Computed values

Rh-Pt-Zn compound RhPt₂Zn₄ (I4/mmm, No. 139) by DFT (r2SCAN) → calculated band gap 0.00 eV
indium titanium fluoride (InTiF₅) (Imm2, No. 44) by DFT (PBEsol) (remark: doubtful: two programs disagree under PBEsol) → calculated band gap 1.51 eV
Ti-Au-Zn compound TiAu₂Zn (I4/mmm, No. 139), lattice parameters set to TiPd₂Zn values by r²SCAN-L → calculated band gap 0.00 eV
hafnium chromium nitride (Hf₂CrN) (R3̄m, No. 166) by hybrid DFT (HSE06) → calculated band gap 0.00 eV
A15 Nb3Ge (Pm-3n) by hybrid DFT (HSE06) → calculated band gap 0.00 eV [measured: band gap 0 eV (A15, a metal, no gap)]
yttrium scandium aluminum nitride (YSc₅AlN₇) (R3m, No. 160), uniaxially strained by -1% along [11̄00] by hybrid DFT (HSE06) → calculated band gap 0.98 eV
Li2MoBr6 (R-3) by DFT-LDA → calculated band gap 0.00 eV
rubidium gold copper telluride (Rb₂AuCuTe₂) (C2/m, No. 12) by rev-vdW-DF2 → calculated band gap 1.26 eV
copper silicide (Cu₂Si) (Immm, No. 71) by r²SCAN+D3(BJ) → calculated band gap 0.00 eV
lithium lead phosphide (LiPbP) (P4/nmm, No. 129) by DFT (PBEsol) → calculated band gap 0.18 eV
ScBS3 (R-3c) by B3LYP → calculated band gap 2.72 eV
Hf-Zr-Co-Zn compound HfZrCo₂Zn (Imm2, No. 44), uniaxially strained by +0.75% along [010] by hybrid DFT (HSE06) → calculated band gap 0.00 eV
CsK3Cl4 (Cmmm) by M11 → calculated band gap 10.57 eV
calcium copper ruthenium germanide (CaCuRuGe₂) (I4̄m2, No. 119) by HISS → calculated band gap 0.00 eV
cadmium tin zinc telluride (CdSnZn₂Te₄) (I4̄, No. 82), uniaxially strained by -1.5% along [001] by r²SCAN+D3(BJ)-ATM → calculated band gap 0.54 eV
sodium lithium phosphide (NaLi₂P) (Fm3̄m, No. 225) by hybrid DFT (HSE06) → calculated band gap 2.12 eV